Simulation summary

According to r2SCAN, a Zn atom (bonded to 5 O; 3.93 Å from the defect) at an O vacancy (charge 0; the missing O was bonded to 1 Ga and 2 Zn; nearest metals Ga at 1.5 Å, Zn at 1.5 Å, Zn at 1.9 Å, Ga at 3.0 Å and Zn at 3.3 Å) in a-Ga-Zn-O (cation ratio Ga:Zn = 1:2) (remark: such values missed their lab check; a learned potential made the glass) has a ⁶⁷Zn quadrupolar coupling constant C_Q of 28.0 MHz and an EFG asymmetry parameter η of 0.87. According to HSE06 on r2SCAN geometries, a Zn atom (bonded to 4 O; 3.60 Å from the defect) at an O vacancy (charge 0; the missing O was bonded to 2 Ga and 1 Zn; nearest metals Ga at 1.3 Å, Ga at 1.5 Å, Zn at 2.6 Å, Zn at 3.1 Å and Zn at 3.1 Å) in amorphous Ga-Zn oxide (Ga:Zn = 1:5) (remark: such values missed their lab check; a learned potential made the glass) has a ⁶⁷Zn quadrupolar coupling constant C_Q of 22.2 MHz. At the r2SCAN level, a Zn atom (bonded to 5 O; to 4 O without the defect; 3.55 Å from the defect) at an O vacancy holding one H (charge -1; as H on metal; the missing O was bonded to 1 In and 2 Ga; nearest metals Ga at 1.7 Å, Ga at 1.8 Å, In at 2.4 Å, Zn at 2.8 Å and Zn at 3.2 Å) in amorphous InGaZnO4 (remark: such values missed their lab check; a learned potential made the glass; metals trap two of the electrons, and in HSE06 such forms are almost never as stable as charge +1) shows a ⁶⁷Zn quadrupolar coupling constant C_Q of 33.9 MHz and an EFG asymmetry parameter η of 0.57. According to HSE06 on r2SCAN geometries, a Zn atom (bonded to 3 O; to 4 O without the defect; 2.31 Å from the defect) at an O vacancy with one H 2.9 Å away (charge -1; as H on metal; the missing O was bonded to 1 In, 1 Ga and 2 Zn; the metals nearest to the vacant site are Ga at 1.7 Å, In at 1.9 Å, Zn at 2.2 Å, Zn at 2.3 Å and In at 3.6 Å) in amorphous indium gallium zinc oxide with an atomic ratio of In:Ga:Zn = 3:2:1 (remark: such values missed their lab check; a learned potential made the glass; it may ionize in a larger cell; metals trap two of the electrons, and in HSE06 such forms are almost never as stable as charge +1) has a ⁶⁷Zn quadrupolar coupling constant C_Q of 42.4 MHz. According to r2SCAN with semicore states, a Zn atom (bonded to 4 O at 1.95 to 2.00 Å) in amorphous indium gallium zinc oxide with an atomic ratio of In:Ga:Zn = 2:1:2 (quenched, defect-free, sample ID 7) (remark: such values missed their lab check; a learned potential made the glass; the sign means little, as η is near 1) has a ⁶⁷Zn quadrupolar coupling constant C_Q of 13.1 MHz. According to HSE06 on r2SCAN geometries, a Zn atom (bonded to 4 O; 2.36 Å from the defect) at interstitial H (charge -1; as a hydroxyl; nearest metals Zn at 2.4 Å, In at 2.7 Å, In at 3.1 Å, Ga at 3.1 Å and Ga at 3.2 Å) in amorphous indium gallium zinc oxide with an atomic ratio of In:Ga:Zn = 4:1:1 (remark: such values missed their lab check; a learned potential made the glass; it may ionize in a larger cell; metals trap two of the electrons, and in HSE06 such forms are almost never as stable as charge +1; includes a lasting rearrangement of the glass; the sign means little, as η is near 1) has a ⁶⁷Zn quadrupolar coupling constant C_Q of -9.7 MHz. At the r2SCAN with semicore states level, a Zn atom (bonded to 4 O at 1.93 to 1.97 Å) in a-Ga-Zn-O (cation ratio Ga:Zn = 1:1) (quenched, defect-free, sample ID 6) (remark: such values missed their lab check; a learned potential made the glass) shows a ⁶⁷Zn quadrupolar coupling constant C_Q of 26.4 MHz. According to r2SCAN, a Zn atom (bonded to 5 O; to 4 O without the defect; 2.51 Å from the defect) at interstitial H (charge -1; as a hydroxyl; nearest metals Zn at 2.4 Å, Zn at 2.5 Å, Ga at 2.9 Å, Ga at 3.2 Å and In at 3.3 Å) in amorphous indium gallium zinc oxide with an atomic ratio of In:Ga:Zn = 3:1:2 (remark: such values missed their lab check; a learned potential made the glass; it may ionize in a larger cell; metals trap two of the electrons, and in HSE06 such forms are almost never as stable as charge +1; includes a lasting rearrangement of the glass) has a ⁶⁷Zn quadrupolar coupling constant C_Q of 25.2 MHz and an EFG asymmetry parameter η of 0.64. According to HSE06 on r2SCAN geometries, a Zn atom (bonded to 4 O; 3.91 Å from the defect) at interstitial H (charge -1; as a hydroxyl; nearest metals Ga at 2.4 Å, Ga at 2.5 Å, Ga at 2.6 Å, Ga at 2.6 Å and Ga at 2.9 Å) in a-Ga-Zn-O (cation ratio Ga:Zn = 5:1) (remark: such values missed their lab check; a learned potential made the glass; metals trap two of the electrons; includes a lasting rearrangement of the glass) has a ⁶⁷Zn quadrupolar coupling constant C_Q of 21.5 MHz. At the r2SCAN with semicore states level, a Zn atom (bonded to 4 O at 1.89 to 2.04 Å) in amorphous In-Ga-Zn oxide (In:Ga:Zn = 2:1:3) (defect-free, quenched sample 3) (remark: such values missed their lab check; a learned potential made the glass) shows a ⁶⁷Zn quadrupolar coupling constant C_Q of 20.5 MHz. According to LAK on r2SCAN geometries, a Zn atom (bonded to 4 O; 3.71 Å from the defect) at an O vacancy with one H 2.3 Å away (charge -1; as H on metal; the missing O was bonded to 1 In and 4 Zn; the metals nearest to the vacant site are Zn at 1.5 Å, Zn at 1.7 Å, Zn at 2.0 Å, Zn at 2.4 Å and In at 2.4 Å) in a-In-Zn-O (cation ratio In:Zn = 1:5) (remark: such values missed their lab check; a learned potential made the glass; it may ionize in a larger cell; metals trap two of the electrons, and in HSE06 such forms are almost never as stable as charge +1) has a ⁶⁷Zn quadrupolar coupling constant C_Q of -27.5 MHz. According to LAK on r2SCAN geometries, a Zn atom (bonded to 4 O at 1.94 to 2.03 Å) in amorphous In-Ga-Zn oxide (In:Ga:Zn = 1:1:2) (defect-free, quenched sample 7) (remark: such values missed their lab check; a learned potential made the glass) has a ⁶⁷Zn quadrupolar coupling constant C_Q of 10.1 MHz. According to LAK on r2SCAN geometries, a Zn atom (bonded to 4 O at 1.94 to 2.08 Å) in a-In-Zn-O (cation ratio In:Zn = 1:2) (quenched, defect-free, sample ID 7) (remark: such values missed their lab check; a learned potential made the glass) has a ⁶⁷Zn quadrupolar coupling constant C_Q of 18.2 MHz. At the LAK on r2SCAN geometries level, a Zn atom (bonded to 4 O; 3.89 Å from the defect) at interstitial H (charge -1; as H on metal; nearest metals Ga at 1.5 Å, Zn at 2.4 Å, Ga at 2.5 Å, Ga at 2.9 Å and Ga at 3.3 Å) in a-Ga-Zn-O (cation ratio Ga:Zn = 2:1) (remark: such values missed their lab check; a learned potential made the glass; usually not the lowest form at this charge) shows a ⁶⁷Zn quadrupolar coupling constant C_Q of 23.8 MHz. At the r2SCAN level, a Zn atom (bonded to 4 O; 3.16 Å from the defect) at an O vacancy (charge +2; the missing O was bonded to 1 Ga and 2 Zn; nearest metals Zn at 2.1 Å, Zn at 2.3 Å, Ga at 2.9 Å, Zn at 3.1 Å and Zn at 3.2 Å) in amorphous indium gallium zinc oxide with an atomic ratio of In:Ga:Zn = 1:1:4 (remark: such values missed their lab check; a learned potential made the glass; the sign means little, as η is near 1) shows a ⁶⁷Zn quadrupolar coupling constant C_Q of 14.1 MHz and an EFG asymmetry parameter η of 0.95. At the LAK on r2SCAN geometries level, a Zn atom (neighbours O at 1.97, 1.99 and 2.03 Å; H at 1.54 Å; nearest metal Zn at 2.97 Å; 1.54 Å from the defect) at an O vacancy with one H 2.6 Å away (charge -1; as H on metal; the missing O was bonded to 2 In and 2 Zn; the metals nearest to the vacant site are In at 1.6 Å, In at 1.9 Å, Zn at 2.6 Å, Zn at 2.7 Å and Zn at 2.9 Å) in amorphous In-Ga-Zn oxide (In:Ga:Zn = 5:1:6) (remark: such values missed their lab check; a learned potential made the glass; it may ionize in a larger cell; metals trap two of the electrons, and in HSE06 such forms are almost never as stable as charge +1) shows a ⁶⁷Zn quadrupolar coupling constant C_Q of -25.4 MHz and an EFG asymmetry parameter η of 0.32. At the r2SCAN level, a Zn atom (bonded to 4 O; 3.90 Å from the defect) at an O vacancy (charge +2; the missing O was bonded to 4 In; nearest metals In at 2.3 Å, In at 2.5 Å, In at 2.7 Å, In at 2.8 Å and Zn at 3.1 Å) in a-In-Zn-O (cation ratio In:Zn = 1:1) (remark: such values missed their lab check; a learned potential made the glass; includes a lasting rearrangement of the glass; the sign means little, as η is near 1) shows a ⁶⁷Zn quadrupolar coupling constant C_Q of 12.7 MHz and an EFG asymmetry parameter η of 0.98. At the LAK on r2SCAN geometries level, a Zn atom (bonded to 4 O; to 5 O without the defect; 3.51 Å from the defect) at an O vacancy (charge +2; the missing O was bonded to 2 Ga and 1 Zn; nearest metals Zn at 2.0 Å, Ga at 2.4 Å, Ga at 3.0 Å, Zn at 3.5 Å and In at 3.6 Å) in amorphous In-Ga-Zn oxide (In:Ga:Zn = 1:4:1) (remark: such values missed their lab check; a learned potential made the glass) shows a ⁶⁷Zn quadrupolar coupling constant C_Q of 33.2 MHz. At the r2SCAN with semicore states level, a Zn atom (bonded to 4 O at 1.92 to 1.99 Å) (the higher in coupling of 2 such) in a-In-Zn-O (cation ratio In:Zn = 1:3) (quenched, defect-free, sample ID 6) (remark: such values missed their lab check; a learned potential made the glass) shows a ⁶⁷Zn quadrupolar coupling constant C_Q of 19.4 MHz. According to r2SCAN, a Zn atom (bonded to 4 O; 2.89 Å from the defect) at an O vacancy with one H 3.4 Å away (charge -1; as H on metal; the missing O was bonded to 1 In, 1 Ga and 2 Zn; the metals nearest to the vacant site are In at 1.4 Å, In at 2.1 Å, In at 2.1 Å, Zn at 3.0 Å and Ga at 3.4 Å) in amorphous indium gallium zinc oxide with an atomic ratio of In:Ga:Zn = 4:2:3 (remark: such values missed their lab check; a learned potential made the glass; metals trap two of the electrons, and in HSE06 such forms are almost never as stable as charge +1) has a ⁶⁷Zn quadrupolar coupling constant C_Q of 36.9 MHz and an EFG asymmetry parameter η of 0.35. At the LAK on r2SCAN geometries level, a Zn atom (bonded to 5 O; 3.86 Å from the defect) at an O vacancy holding one H (charge +1; as H on metal; the missing O was bonded to 3 In and 1 Ga; nearest metals Ga at 1.9 Å, In at 2.3 Å, In at 2.5 Å, In at 2.8 Å and In at 3.5 Å) in amorphous indium gallium zinc oxide with an atomic ratio of In:Ga:Zn = 10:1:1 (remark: such values missed their lab check; a learned potential made the glass) shows a ⁶⁷Zn quadrupolar coupling constant C_Q of 16.1 MHz. At the LAK on r2SCAN geometries level, a Zn atom (bonded to 5 O at 1.98 to 2.10 Å) in a-In-Zn-O (cation ratio In:Zn = 5:1) (quenched, defect-free, sample ID 5) (remark: such values missed their lab check; a learned potential made the glass) shows a ⁶⁷Zn quadrupolar coupling constant C_Q of 15.5 MHz. According to r2SCAN, a Zn atom (bonded to 4 O; 3.88 Å from the defect) at interstitial H (charge -1; as a hydroxyl; nearest metals Zn at 2.3 Å, In at 2.6 Å, Ga at 2.8 Å, In at 2.9 Å and Zn at 3.0 Å) in amorphous In-Ga-Zn oxide (In:Ga:Zn = 5:1:3) (remark: such values missed their lab check; a learned potential made the glass; it may ionize in a larger cell; metals trap two of the electrons, and in HSE06 such forms are almost never as stable as charge +1; the sign means little, as η is near 1) has a ⁶⁷Zn quadrupolar coupling constant C_Q of -21.1 MHz and an EFG asymmetry parameter η of 0.97. According to HSE06 on r2SCAN geometries, a Zn atom (bonded to 4 O; 2.62 Å from the defect) at interstitial H (charge +1; as a hydroxyl; nearest metals In at 2.6 Å, Zn at 2.6 Å, In at 2.7 Å, In at 2.7 Å and In at 3.0 Å) in a-In-Zn-O (cation ratio In:Zn = 2:1) (remark: such values missed their lab check; a learned potential made the glass; includes a lasting rearrangement of the glass) has a ⁶⁷Zn quadrupolar coupling constant C_Q of 40.6 MHz.